compound, space group, case, method, calculated band gap [eV]
tetragonal ordered LaAs0.5Sb0.5, P4/mmm, "(110)-oriented surface, thickness t = 15.7 Å", DFT-HSE06, 0.0
La2Y2Ge2O, I4/mmm, -, DFT-PBEsol, 0.0
hexagonal Y3Pt2AuZn3, P-62m, "(10-10)-oriented surface, thickness t = 12.6 Å", r²SCAN+SOC, 0.0
Pb2Cd2SnSe5, R-3m, -, DFT-HSE06, 0.9
tetragonal Zr2MoGe2, P4/mbm, "(100)-oriented surface, thickness t = 10.2 Å", DFT-HSE06, 0.0
Ta2AlO6, P42/mnm, "(100) surface, 4.6 Å film", DFT-PBEsol, 0.0
cubic TiNbVSn, F-43m, "(110)-oriented surface, thickness t = 6.8 Å", DFT-PBEsol, 0.0
orthorhombic ScRh6Ga5, Cmmm, "(010)-oriented surface, thickness t = 19.2 Å", DFT (LDA), 0.0
orthorhombic Sr6Zn5Al, Cmmm, -, DFT-r2SCAN, 0.0
rhombohedral YNiCuZn, R3m, "(11-20)-oriented surface, thickness t = 6.2 Å", DFT-HSE06, 0.0
orthorhombic TiMo11, Cmmm, -, DFT-PBEsol, 0.0
TaV5C4, -, "(100)-oriented slab, ≈12-Å-thick layer with the outermost V substituted by W, indices in the ordered crystal's lattice basis", DFT-r2SCAN, 0.0
orthorhombic Cd2GePbAs4, Fmm2, -, DFT-HSE06, 0.0
CaIn2Ir4Ge4, -, "(001)-oriented slab, ≈13-Å-thick layer with the outermost Ge substituted by Pb, indices in the ordered crystal's lattice basis", DFT-PBEsol, 0.0
Rb3O4F, I4/mmm, -, DFT-HSE06, 0.0
hexagonal SrPtGa, P-6m2, "(11-20)-oriented surface, thickness t = 10.8 Å", DFT-HSE06, 0.0
Mn8N, -, "(111)-oriented slab, with a thickness of about 8 Å", PBEsol+DMFT, 0.0
Mn2Ge, P63/mmc, "(10-10) surface, 10.7 Å film", DFT-HSE06, 0.0
rhombohedral LaPdAuIn, R3m, "(11-20)-oriented surface, thickness t = 7.1 Å", DFT-HSE06, 0.0
trigonal CdHg2Zn3Te6, P31m, -, DFT-HSE06, 1.1
ZrTiSi, -, "(001)-oriented slab, roughly 7 angstroms thick, using the ordered phase's crystallographic axes", DFT (LDA), 0.0
tetragonal ZnCuS2, P-4m2, -, PBEsol+DMFT, 0.0
monoclinic CaWO4, P2/c, "(010)-oriented surface, thickness t = 5.8 Å", DFT-HSE06, 6.0
triclinic BeAg2SnTeS3, P1, -, r²SCANh, 1.8